DFT results

r2SCAN gives monoclinic CsAgBeF4 [P21/m] a volume of 16.1 Å³/atom.

r2SCAN gives Co3InSn5 [P6/mmm] an electrons per atom (filled shells, Co 3d) of 7.9, a band centre from the Fermi level (filled shells, Co 3d) of -2.06 eV, an electrons per atom (filled shells, In 5s) of 1.6, a band centre from the Fermi level (filled shells, In 5s) of -4.35 eV, an electrons per atom (filled shells, In 5p) of 1.4 and a band centre from the Fermi level (filled shells, In 5p) of -4.10 eV.

HSE06 gives monoclinic Ba2Fe2Si2C [C2/m] a calculated band gap of 0.00 eV.

r2SCAN+rVV10 gives monoclinic NpBr3·6H2O [P2/c] a sizes of spin moments (with spin-orbit coupling, Np) of 3.39 μB.

r2SCAN predicts that Sr2PtAg3Sn4 [P-4m2] has a mean Bader charge (Sr) of 1.44 e, a mean Bader charge (Pt) of -1.19 e, a mean Bader charge (Ag) of -0.56 e and a mean Bader charge (Sn) of 0.00 e.

r2SCAN gives monoclinic Sc5NCl8 [C2/m] a magnetisation of 0.009 T and a spin polarisation at Fermi level of 20 %.

r2SCAN gives orthorhombic La2YSn7 [Cmmm] a shear modulus of 30.3 GPa, a Young's modulus of 77.5 GPa, a Poisson ratio of 0.28, a density of 7.04 g/cm³, a hydrostatic bulk modulus of 57.6 GPa and a universal anisotropy index of 0.54.

r2SCAN predicts that tetragonal TiNiPdPt [I-4m2] has an absorption of a small sphere in water (400 to 700 nm) of 6.6 μm²/μm³ and an absorption of a small sphere in water (700 to 1350 nm) of 3.4 μm²/μm³.

r2SCAN predicts that tetragonal FeIr5In4 [P4/mmm] has a mean Bader charge (Fe) of 0.89 e, a mean Bader charge (Ir) of -0.88 e and a mean Bader charge (In) of 0.88 e.

r2SCAN+rVV10 predicts that C12H8O2S [P21] has a shear modulus of 5.4 GPa, a Young's modulus of 14.0 GPa, a Poisson ratio of 0.29, a density of 1.50 g/cm³, a hydrostatic bulk modulus of 10.2 GPa and a universal anisotropy index of 1.2.

r2SCAN predicts that tetragonal Ru2NbAl [P4/mmm] has a mean Bader charge (Ru) of -1.58 e, a mean Bader charge (Nb) of 1.30 e and a mean Bader charge (Al) of 1.86 e.

r2SCAN predicts that monoclinic Mg3AuIn [C2/m] has a field gradient Vzz (In) of 4.11 ×10²¹ V/m², a field gradient's asymmetry (In) of 0.64, a quadrupole coupling size (In) of 76.8 MHz and a highest NQR line (In) of 12.4 MHz.